With r2SCAN, we obtain for Y4Pd3 [R-3m] a plasma frequency of 4.05 eV, a rms Fermi velocity of 4.77 ×10⁵ m/s, a resistivity times mean free path of 14.8 ×10⁻¹⁶ Ω m², a lowest plasma frequency of 3.93 eV, a highest plasma frequency of 4.11 eV and a resistivity times mean free path along best axis of 14.5 ×10⁻¹⁶ Ω m². Calculations on ZrTi2Cu2Zn2 [C2/m] with r2SCAN yield a plasma frequency of 2.40 eV, a rms Fermi velocity of 2.42 ×10⁵ m/s, a resistivity times mean free path of 22.1 ×10⁻¹⁶ Ω m², a lowest plasma frequency of 2.25 eV, a highest plasma frequency of 2.62 eV and a resistivity times mean free path along best axis of 18.6 ×10⁻¹⁶ Ω m². With r2SCAN, we obtain for GdRh4Cd [F-43m] a plasma frequency of 4.09 eV, a rms Fermi velocity of 3.77 ×10⁵ m/s, a resistivity times mean free path of 11.8 ×10⁻¹⁶ Ω m² and a spin polarisation of current of -16 %. With r2SCAN, we obtain for Rh7Ir4Pt [P-1] a plasma frequency of 6.52 eV, a rms Fermi velocity of 4.61 ×10⁵ m/s, a resistivity times mean free path of 5.83 ×10⁻¹⁶ Ω m², a lowest plasma frequency of 5.60 eV, a highest plasma frequency of 7.31 eV and a resistivity times mean free path along best axis of 4.82 ×10⁻¹⁶ Ω m². With r2SCAN+rVV10, we obtain for La4ScSb5 [I4/mmm] a plasma frequency of 1.24 eV, a rms Fermi velocity of 4.40 ×10⁵ m/s, a resistivity times mean free path of 148 ×10⁻¹⁶ Ω m², a lowest plasma frequency of 1.18 eV, a highest plasma frequency of 1.35 eV and a resistivity times mean free path along best axis of 132 ×10⁻¹⁶ Ω m². Calculations on Ta5Nb2Ni6 [R-3m] with r2SCAN yield a plasma frequency of 2.64 eV, a rms Fermi velocity of 1.85 ×10⁵ m/s, a resistivity times mean free path of 14.5 ×10⁻¹⁶ Ω m², a lowest plasma frequency of 2.51 eV, a highest plasma frequency of 2.87 eV and a resistivity times mean free path along best axis of 12.7 ×10⁻¹⁶ Ω m². Calculations on TmFe6Sn6 [P6/mmm] with r2SCAN yield a plasma frequency of 2.41 eV, a rms Fermi velocity of 2.97 ×10⁵ m/s, a resistivity times mean free path of 27.1 ×10⁻¹⁶ Ω m², a lowest plasma frequency of 2.23 eV, a highest plasma frequency of 2.74 eV and a resistivity times mean free path along best axis of 25.0 ×10⁻¹⁶ Ω m². With r2SCAN, we obtain for CoAlGe [Pnma] a plasma frequency of 3.83 eV, a rms Fermi velocity of 3.94 ×10⁵ m/s, a resistivity times mean free path of 14.6 ×10⁻¹⁶ Ω m², a lowest plasma frequency of 3.73 eV, a highest plasma frequency of 3.97 eV and a resistivity times mean free path along best axis of 13.3 ×10⁻¹⁶ Ω m². With r2SCAN, we obtain for MnCoAlB2 [Amm2] a plasma frequency of 3.02 eV, a rms Fermi velocity of 2.61 ×10⁵ m/s, a resistivity times mean free path of 14.7 ×10⁻¹⁶ Ω m², a lowest plasma frequency of 2.39 eV, a highest plasma frequency of 3.86 eV and a resistivity times mean free path along best axis of 9.49 ×10⁻¹⁶ Ω m². Calculations on Co4Ni15Ir [P4/mmm] with r2SCAN yield a plasma frequency of 4.96 eV, a rms Fermi velocity of 3.16 ×10⁵ m/s, a resistivity times mean free path of 8.93 ×10⁻¹⁶ Ω m², a lowest plasma frequency of 4.60 eV, a highest plasma frequency of 5.13 eV and a resistivity times mean free path along best axis of 8.27 ×10⁻¹⁶ Ω m². With r2SCAN, we obtain for TiNb11 [Cmmm] a plasma frequency of 6.09 eV, a rms Fermi velocity of 4.11 ×10⁵ m/s, a resistivity times mean free path of 5.94 ×10⁻¹⁶ Ω m², a lowest plasma frequency of 5.45 eV, a highest plasma frequency of 7.06 eV and a resistivity times mean free path along best axis of 4.45 ×10⁻¹⁶ Ω m². Calculations on Hf3ZrZnGa11 [P4mm] with r2SCAN yield a plasma frequency of 4.49 eV, a rms Fermi velocity of 7.56 ×10⁵ m/s, a resistivity times mean free path of 20.1 ×10⁻¹⁶ Ω m², a lowest plasma frequency of 3.17 eV, a highest plasma frequency of 5.03 eV and a resistivity times mean free path along best axis of 16.1 ×10⁻¹⁶ Ω m². Calculations on SrOsO4 [Pbcm] with r2SCAN yield a plasma frequency of 0.52 eV, a rms Fermi velocity of 0.97 ×10⁵ m/s, a resistivity times mean free path of 201 ×10⁻¹⁶ Ω m², a lowest plasma frequency of 0.43 eV, a highest plasma frequency of 0.57 eV and a resistivity times mean free path along best axis of 176 ×10⁻¹⁶ Ω m². Calculations on CaMgAuIn [C2/m] with r2SCAN yield a plasma frequency of 4.21 eV, a rms Fermi velocity of 6.26 ×10⁵ m/s, a resistivity times mean free path of 19.0 ×10⁻¹⁶ Ω m², a lowest plasma frequency of 3.75 eV, a highest plasma frequency of 4.54 eV and a resistivity times mean free path along best axis of 16.9 ×10⁻¹⁶ Ω m². Calculations on U2Rh2Sn [P4/mbm] with r2SCAN yield a plasma frequency of 1.69 eV, a rms Fermi velocity of 1.49 ×10⁵ m/s, a resistivity times mean free path of 31.1 ×10⁻¹⁶ Ω m², a lowest plasma frequency of 1.62 eV, a highest plasma frequency of 1.82 eV and a resistivity times mean free path along best axis of 24.6 ×10⁻¹⁶ Ω m². With r2SCAN, we obtain for CuAu-type MgIn a plasma frequency of 9.53 eV, a rms Fermi velocity of 14.7 ×10⁵ m/s, a resistivity times mean free path of 8.22 ×10⁻¹⁶ Ω m², a lowest plasma frequency of 9.11 eV, a highest plasma frequency of 9.73 eV and a resistivity times mean free path along best axis of 7.96 ×10⁻¹⁶ Ω m². With r2SCAN, we obtain for La2RhPd3Ga4 [P-4m2] a plasma frequency of 4.12 eV, a rms Fermi velocity of 4.47 ×10⁵ m/s, a resistivity times mean free path of 14.0 ×10⁻¹⁶ Ω m², a lowest plasma frequency of 2.74 eV, a highest plasma frequency of 4.66 eV and a resistivity times mean free path along best axis of 10.8 ×10⁻¹⁶ Ω m². Calculations on Ba3Pd4In4 [Immm] with r2SCAN yield a plasma frequency of 3.33 eV, a rms Fermi velocity of 5.30 ×10⁵ m/s, a resistivity times mean free path of 24.6 ×10⁻¹⁶ Ω m², a lowest plasma frequency of 2.79 eV, a highest plasma frequency of 3.92 eV and a resistivity times mean free path along best axis of 16.9 ×10⁻¹⁶ Ω m². Calculations on CoPtAl2 [P4/mmm] with r2SCAN yield a plasma frequency of 6.21 eV, a rms Fermi velocity of 8.47 ×10⁵ m/s, a resistivity times mean free path of 11.1 ×10⁻¹⁶ Ω m², a lowest plasma frequency of 5.42 eV, a highest plasma frequency of 6.57 eV and a resistivity times mean free path along best axis of 9.90 ×10⁻¹⁶ Ω m². With r2SCAN, we obtain for BaPd4CuSb2 [R-3m] a plasma frequency of 3.97 eV, a rms Fermi velocity of 4.64 ×10⁵ m/s, a resistivity times mean free path of 16.4 ×10⁻¹⁶ Ω m², a lowest plasma frequency of 1.26 eV, a highest plasma frequency of 4.78 eV and a resistivity times mean free path along best axis of 11.5 ×10⁻¹⁶ Ω m². With r2SCAN, we obtain for YScRu4 [F-43m] a plasma frequency of 4.06 eV, a rms Fermi velocity of 3.69 ×10⁵ m/s, a resistivity times mean free path of 12.3 ×10⁻¹⁶ Ω m² and a spin polarisation of current of -26 %. Calculations on L12 CoPd3 with r2SCAN yield a plasma frequency of 6.14 eV, a rms Fermi velocity of 4.96 ×10⁵ m/s, a resistivity times mean free path of 8.18 ×10⁻¹⁶ Ω m² and a spin polarisation of current of 28 %. Calculations on CoNi4Pt3 [C2/m] with r2SCAN yield a plasma frequency of 5.75 eV, a rms Fermi velocity of 4.88 ×10⁵ m/s, a resistivity times mean free path of 8.95 ×10⁻¹⁶ Ω m², a lowest plasma frequency of 4.57 eV, a highest plasma frequency of 6.70 eV and a resistivity times mean free path along best axis of 6.54 ×10⁻¹⁶ Ω m². With r2SCAN, we obtain for Sr2AgZn3Sn4 [P-4m2] a plasma frequency of 4.29 eV, a rms Fermi velocity of 7.68 ×10⁵ m/s, a resistivity times mean free path of 22.7 ×10⁻¹⁶ Ω m², a lowest plasma frequency of 2.46 eV, a highest plasma frequency of 4.96 eV and a resistivity times mean free path along best axis of 17.4 ×10⁻¹⁶ Ω m². With r2SCAN, we obtain for Y2Ni2Sn [P4/mbm] a plasma frequency of 3.89 eV, a rms Fermi velocity of 4.72 ×10⁵ m/s, a resistivity times mean free path of 16.5 ×10⁻¹⁶ Ω m², a lowest plasma frequency of 3.02 eV, a highest plasma frequency of 5.21 eV and a resistivity times mean free path along best axis of 10.4 ×10⁻¹⁶ Ω m². Calculations on MgAg6In [P4/mmm] with r2SCAN yield a plasma frequency of 7.48 eV, a rms Fermi velocity of 11.9 ×10⁵ m/s, a resistivity times mean free path of 10.9 ×10⁻¹⁶ Ω m², a lowest plasma frequency of 7.34 eV, a highest plasma frequency of 7.77 eV and a resistivity times mean free path along best axis of 10.2 ×10⁻¹⁶ Ω m². With r2SCAN, we obtain for γ-Au5Zn8 [I-43m] a plasma frequency of 5.48 eV, a rms Fermi velocity of 11.2 ×10⁵ m/s and a resistivity times mean free path of 19.2 ×10⁻¹⁶ Ω m². Calculations on Mg4Cu3 [I4/mmm] with r2SCAN yield a plasma frequency of 7.30 eV, a rms Fermi velocity of 11.1 ×10⁵ m/s, a resistivity times mean free path of 10.6 ×10⁻¹⁶ Ω m², a lowest plasma frequency of 7.13 eV, a highest plasma frequency of 7.39 eV and a resistivity times mean free path along best axis of 10.0 ×10⁻¹⁶ Ω m². Calculations on Ru2InSn [Fm-3m] with r2SCAN yield a plasma frequency of 5.79 eV, a rms Fermi velocity of 8.13 ×10⁵ m/s and a resistivity times mean free path of 12.1 ×10⁻¹⁶ Ω m². Calculations on Sc2RhIn [P4/mmm] with r2SCAN yield a plasma frequency of 4.12 eV, a rms Fermi velocity of 4.46 ×10⁵ m/s, a resistivity times mean free path of 14.4 ×10⁻¹⁶ Ω m², a lowest plasma frequency of 4.11 eV, a highest plasma frequency of 4.14 eV and a resistivity times mean free path along best axis of 13.6 ×10⁻¹⁶ Ω m². With r2SCAN, we obtain for Sc4IrZn3 [P4/mmm] a plasma frequency of 3.49 eV, a rms Fermi velocity of 3.60 ×10⁵ m/s, a resistivity times mean free path of 15.4 ×10⁻¹⁶ Ω m², a lowest plasma frequency of 3.44 eV, a highest plasma frequency of 3.52 eV and a resistivity times mean free path along best axis of 14.8 ×10⁻¹⁶ Ω m². With r2SCAN, we obtain for CrNiAs [Pnma] a plasma frequency of 2.06 eV, a rms Fermi velocity of 3.37 ×10⁵ m/s, a resistivity times mean free path of 41.5 ×10⁻¹⁶ Ω m², a lowest plasma frequency of 1.85 eV, a highest plasma frequency of 2.27 eV and a resistivity times mean free path along best axis of 34.4 ×10⁻¹⁶ Ω m².